| Formula | Symmetry | Method | Result |
|---|---|---|---|
| CsPd$_{14}$AgBS$_{2}$ | P1, No. 1 | r2SCAN | cell volume per atom 18.1 Å³ per atom |
| Ti$_{3}$AlSnB$_{3}$ | P$\bar{6}$m2, No. 187 | r2SCAN | ΔE$_{f}$ -0.74 eV/atom |